{"formula": "Cd2Zn3Se2Te3", "sg": "Cm", "xc": "HLE16", "electron effective mass [m0]": 0.16}
{"formula": "BaCaZn4O6", "sg": "C2/m", "xc": "PBEsol", "electron effective mass [m0]": 0.28}
{"formula": "Ga4NP2Sb", "sg": "Fmm2", "xc": "r²SCAN", "remark": "doubtful", "electron effective mass [m0]": 0.19}
{"formula": "Pb5S2I6", "sg": "C2/m", "xc": "vdW-DF-cx", "electron effective mass [m0]": 0.43}
{"formula": "Sc2TaNbO8", "sg": "Immm", "xc": "WC", "electron effective mass [m0]": 0.90}
{"formula": "MgZnSe2", "sg": "Cm", "xc": "HSE06", "electron effective mass [m0]": 0.17}
{"formula": "Zn6S2Te3Se", "sg": "P1", "xc": "r²SCAN", "electron effective mass [m0]": 0.14}
{"formula": "W3Se3S2Te", "sg": "Cm", "xc": "rev-vdW-DF2", "electron effective mass [m0]": 0.59}
{"formula": "Ti2Ni2AlBi", "sg": "I-42d", "xc": "PBEsol", "electron effective mass [m0]": 0.73}
{"formula": "TeP2O6Cl2", "sg": "P-3", "xc": "r2SCAN+D3(BJ)", "electron effective mass [m0]": 3.03}
{"formula": "half-Heusler ZrPdGe", "sg": "F-43m", "xc": "r²SCAN", "electron effective mass [m0]": 0.70}
{"formula": "CaMg3O8", "sg": "R-3", "xc": "TASK", "electron effective mass [m0]": 1.97}
{"formula": "SbTeCl", "sg": "P3m1", "case": "sheet, 2 layers", "xc": "PBEsol+D3(BJ)", "electron effective mass [m0]": 0.17}
{"formula": "BaBi2F12", "sg": "P-1", "xc": "rVV10", "electron effective mass [m0]": 0.86}
{"formula": "CsRb3Ca2H8", "sg": "Amm2", "xc": "PBEsol", "electron effective mass [m0]": 0.77}
{"formula": "SrAu2SnSe3S", "sg": "P1", "xc": "r²SCAN", "electron effective mass [m0]": 0.44}
{"formula": "La2ZnPtO6", "sg": "R-3", "xc": "PBEsol", "electron effective mass [m0]": 1.45}
{"formula": "MgPbS2", "sg": "C2/m", "xc": "PBEsol", "electron effective mass [m0]": 0.28}
{"formula": "InAl3As2Sb2", "sg": "P3m1", "xc": "HSE03", "remark": "doubtful: the gap is so narrow that the bands may be inverted", "electron effective mass [m0]": 0.14}
{"formula": "HgNO3I", "sg": "Pnma", "case": "sheet, 2 layers", "xc": "r²SCAN", "electron effective mass [m0]": 1.03}
{"formula": "Al2InAs3", "sg": "Cmc2_1", "xc": "r²SCAN", "electron effective mass [m0]": 0.11}
{"formula": "hafnium(IV) sulfide (HfS2)", "sg": "R-3m", "case": "ultrathin sheet, 3 ML", "xc": "r2SCAN+D3(BJ)", "electron effective mass [m0]": 0.44}
{"formula": "TeSe2", "sg": "C2", "case": "ultrathin sheet, 1L", "xc": "HSE06+D3", "electron effective mass [m0]": 0.43}
{"formula": "Sr4BiSbO", "sg": "Cmcm", "xc": "r²SCAN", "electron effective mass [m0]": 0.24}
{"formula": "CdMgHg2S3Se", "sg": "Pm", "xc": "MS2", "electron effective mass [m0]": 0.08}
{"formula": "Rb2PdF3Cl", "sg": "Amm2", "xc": "r²SCAN", "remark": "doubtful", "electron effective mass [m0]": 2.11}
{"formula": "Ga2TeSe", "sg": "C2/m", "xc": "r2SCAN+rVV10", "remark": "doubtful", "electron effective mass [m0]": 0.30}
{"formula": "Bi4O4TeS", "sg": "Cmmm", "xc": "r²SCAN", "electron effective mass [m0]": 0.18}
{"formula": "CdBiS2Cl", "sg": "C2/m", "xc": "LDA", "electron effective mass [m0]": 0.32}
{"formula": "Zn4SSeTe2", "sg": "I-42m", "xc": "PBEsol", "electron effective mass [m0]": 0.10}
{"formula": "NaCd2InS4", "sg": "I-42m", "xc": "LDA", "electron effective mass [m0]": 0.16}
{"formula": "In3Ga3Se4Te2", "sg": "Cm", "case": "sheet, 1 layer", "xc": "LDA", "electron effective mass [m0]": 0.15}